clean (110) surface of tungsten, HfCl4 adsorbed on a full inhibitor layer of 1,2-ethanedithiol (bound by ethanedithiol → C2H5S2* + ½ H2; 3.4 per nm²), less one molecule per cell,, surface cell area 1.48 nm² / r²SCAN+rVV10 / shortest Hf–W distance between the molecule and the surface (Hf in the molecule, W in the surface) 2.89 Å / d_min(Hf_molecule–S_inhibitor) 2.61 Å / precursor Hf height relative to the top of the undisturbed layer (highest heavy atom) -1.1 Å / Q_Bader(adsorbate) -0.69 e